Calculated properties

The Zn-H pair (Zn_{Ga}–H_{i}) in zinc-blende gallium phosphide (charge -1, spin 1/2, about Cs symmetry, nucleus: H with 1 P at 1.51 Å, part of the defect, 4.08 Å from the atom with the most spin) was studied in HSE06 (remark: this charge is never the stable one), where its ¹H principal hyperfine coupling constant (smallest in magnitude) equals 404 MHz, its ¹H principal hyperfine coupling constant (intermediate in magnitude) equals 405 MHz and its ¹H A-tensor principal component of greatest magnitude equals 406 MHz.